Computed values

When TiMnLa2O6 in Fm-3m is calculated with r2SCAN+U, the magnetization M is 0.00 μB per atom. We ran HSEsol on Tl2GeTe3 in C2/m and found that its magnetization M is 0.00 μB per atom. When ZnGdPO in R-3m is calculated with r2SCAN+rVV10, the magnetization M is 0.00 μB per atom. We ran DFT-r2SCAN on Ag2Sr4C6Se5 in P321 and found that its magnetization M is 0.00 μB per atom. When Gd5H7S4 in R3m is calculated with DFT-PBE, the magnetization M is 0.00 μB per atom. We ran DFT-r2SCAN on RhFeScGe in F-43m and found that its magnetization M is 0.00 μB per atom. We ran r2SCAN+rVV10 on CaCl2 in P42/nmc and found that its magnetization M is 0.00 μB per atom. We ran DFT-r2SCAN on WSrO4 in Cmcm and found that its magnetization M is 0.00 μB per atom. We ran DFT-PBE on Ni2Se in Fm-3m and found that its magnetization M is 0.00 μB per atom. When BiPt2Gd2Sb in P-4m2 is calculated with DFT-r2SCAN, the magnetization M is 0.00 μB per atom. When TaCa2N3 in C2/m is calculated with DFT-PBE, the magnetization M is 0.00 μB per atom. We ran DFT-r2SCAN on LuCsO2 in R-3m and found that its magnetization M is 0.00 μB per atom. We ran r2SCAN+U on V2RbO5 in Cc and found that its magnetization M is 0.00 μB per atom. When InNiFe6H2 in Fm-3m is calculated with DFT-r2SCAN, the magnetization M is 1.64 μB per atom. We ran DFT-HSE06 on ZnZr(BO3)2 in R-3 and found that its magnetization M is 0.00 μB per atom. When ZrP2S6 in P42/m is calculated with r2SCAN+D4, the magnetization M is 0.00 μB per atom. We ran DFT-PBE on TlPdEr in P-62m (remark: 4f moments left out) and found that its magnetization M is 0.00 μB per atom. We ran DFT-r2SCAN on Rh6Ge2B in P-62m and found that its magnetization M is 0.00 μB per atom. We ran r2SCAN+U on Fe8Si3O16 in P1 and found that its magnetization M is 0.96 μB per atom. When PbTlF3 in R3c is calculated with PBE0, the magnetization M is 0.00 μB per atom. When VMnS2 in R3m is calculated with r2SCAN+rVV10, the magnetization M is 0.00 μB per atom. When Ni4Ti3 in P-6m2 is calculated with DFT-r2SCAN, the magnetization M is 0.09 μB per atom. When CdZnCl4 in P2/m is calculated with HSE06+D3, the magnetization M is 0.00 μB per atom. When Fe3Ca2O3S2 in P4/mmm is calculated with DFT-r2SCAN, the magnetization M is 0.33 μB per atom. We ran r2SCAN+rVV10 on rock-salt LuTe in Fm-3m and found that its magnetization M is 0.00 μB per atom. When Th2CBiN in Cmme is calculated with DFT-r2SCAN, the magnetization M is 0.00 μB per atom. When Fe2MnLiO4 in I-4m2 is calculated with DFT-r2SCAN, the magnetization M is 0.00 μB per atom. We ran DFT-r2SCAN on Ba4Fe4O9F2 in C2 and found that its magnetization M is 0.00 μB per atom. We ran DFT-HSE06 on PtRb2As2 in Cmcm and found that its magnetization M is 0.00 μB per atom. When Ti2Bi2Sr2OF2 in I4/mmm is calculated with DFT-r2SCAN, the magnetization M is 0.00 μB per atom. When ordered Cs0.75Li0.25Sn in P-1 is calculated with DFT-r2SCAN, the magnetization M is 0.00 μB per atom. When Gd3Ta2N6 in I4/mmm is calculated with DFT-r2SCAN, the magnetization M is 0.00 μB per atom.